First-principles data

Q: What does r²SCAN give for an O atom (bonded to 2 In, 1 Ga and 1 Zn at 1.85 to 2.38 Å) in a-InGaZnO₄ obtained at a quenching rate of 3 K ps⁻¹ (non-defective cell, melt-quench realization 8) (remark: such values missed their lab check; a learned potential made the glass)?
A: The nuclear quadrupole coupling constant C_Q of ¹⁷O is -1.67 MHz and the quadrupolar asymmetry parameter η_Q is 0.14.